formula  symmetry  functional  remark  result
tetragonal ScHfZr4Si4  #83  r²SCAN  -  quadrupole coupling size (Hf) 395 MHz; highest NQR line (Hf) 84.6 MHz; field gradient Vzz (Zr) 2.77 ×10²¹ V/m²; field gradient's asymmetry (Zr) 0.17; quadrupole coupling size (Zr) 11.8 MHz; highest NQR line (Zr) 3.52 MHz
tetragonal BaRh2B2  #139  r²SCAN  metallic, and in good metals electrons carry most of the heat  electronic thermal conductivity by Wiedemann Franz at 300 K 29 W/(m K); bulk over shear modulus 1.81; longitudinal sound speed 4.96 km/s; transverse sound speed 2.80 km/s; mean sound speed 3.12 km/s; Debye temperature 357 K; minimum lattice thermal conductivity 0.87 W/(m K)
rhombohedral In3Al2F9  #167  r²SCAN  -  gap slope with pressure -46.7 meV/GPa; calculated gap slope with log volume 0.71 eV; calculated least direct gap slope with log volume 0.64 eV; hydrostatic bulk modulus 15.2 GPa
CdNiF4  Cmmm  r2SCAN+U  -  field gradient Vzz (Cd) 0.093 ×10²¹ V/m²; field gradient's asymmetry (Cd) 0.20; field gradient Vzz (Ni) -3.17 ×10²¹ V/m²; field gradient's asymmetry (Ni) 0.12; quadrupole coupling size (Ni) 12.4 MHz; highest NQR line (Ni) 6.22 MHz
double perovskite Ba2ZnUO6  -  r²SCAN  -  electrons per atom (filled shells, Ba 5p) 5.9; band centre from the valence band top (filled shells, Ba 5p) -11.18 eV; electrons per atom (filled shells, Zn 3d) 9.9; band centre from the valence band top (filled shells, Zn 3d) -4.51 eV; electrons per atom (filled shells, U 6d) 1.9; band centre from the valence band top (filled shells, U 6d) -3.36 eV
tetragonal MgTaN2  #123  r²SCAN  -  mean Bader basin volume (Mg) 4.3 Å³; mean Bader basin volume (Ta) 10.5 Å³; mean Bader basin volume (N) 12.9 Å³
CsLiCdBr4  P21/m  r2SCAN+rVV10  -  hole mass (along b) 0.54 m_e; hole mass (along a) 3.0 m_e
TiRhPtCu  Pmmm  r²SCAN  metallic, and in good metals electrons carry most of the heat  bulk over shear modulus 2.20; longitudinal sound speed 5.42 km/s; transverse sound speed 2.88 km/s; mean sound speed 3.22 km/s; Debye temperature 400 K; minimum lattice thermal conductivity 1.1 W/(m K)
K3LaTe2O9  P63/mmc  r²SCAN  -  energy above hull 0.0 meV/atom; cohesive energy 4.38 eV/atom; density 4.51 g/cm³; formation energy with spin-orbit coupling -1.933 eV/atom
triclinic C9H6N2O  #2  r2SCAN+rVV10  -  electron effective mass 26.00 m_e
monoclinic CoRh2Se4  #12  r²SCAN  -  states at the Fermi level 0.020 per eV per atom
monoclinic Sr5Ca3Mn7TiO24  #8  r2SCAN+U  -  hole mass (along b) 1.1 m_e; hole mass (along a) 1.2 m_e
rhombohedral Mn2Cu4InSn  #166  r²SCAN  -  volume 15 Å³/atom
monoclinic C6H6CaCl2N2O  #7  r2SCAN + SOC  -  r2SCAN gap with the coupling 3.95 eV
orthorhombic Sc6Ga2Sn  #71  r²SCAN  -  plasma frequency 1.50 eV; rms Fermi velocity 1.48 ×10⁵ m/s; resistivity times mean free path 36.8 ×10⁻¹⁶ Ω m²; lowest plasma frequency 1.49 eV; highest plasma frequency 1.50 eV; resistivity times mean free path along best axis 34.9 ×10⁻¹⁶ Ω m²
tetragonal Rh3Pt5  #123  r²SCAN  -  permittivity at 633 nm (ε1) -25; permittivity at 633 nm (ε2) 26
LaNiAl9  P63/mmc  r²SCAN  -  states at the Fermi level 0.41 per eV per atom
NiRh4ZnIn2  P4/mmm  r²SCAN  -  absorption of a small sphere in water (400 to 700 nm) 17 μm²/μm³; absorption of a small sphere in water (700 to 1350 nm) 4.5 μm²/μm³
tetragonal TaPt6Al  #123  r²SCAN  -  formation energy -0.8 eV/atom
tetragonal Zr2WNi  #123  r²SCAN  -  absorption of a small sphere in water (400 to 700 nm) 14 μm²/μm³; absorption of a small sphere in water (700 to 1350 nm) 4.5 μm²/μm³
triclinic C8H18MnN16O6  #2  r2SCAN+rVV10  -  formation energy -0.3 eV/atom
orthorhombic FeNi5Al2  #55  r²SCAN  -  shear modulus 89.4 GPa; Young's modulus 232 GPa; Poisson ratio 0.30; density 7.46 g/cm³; hydrostatic bulk modulus 194 GPa; universal anisotropy index 1.4
tetragonal V5W2Fe  #139  r²SCAN  -  volume 14 Å³/atom
monoclinic C14H20O3S  #5  r²SCAN  -  r2SCAN gap without the coupling 4.07 eV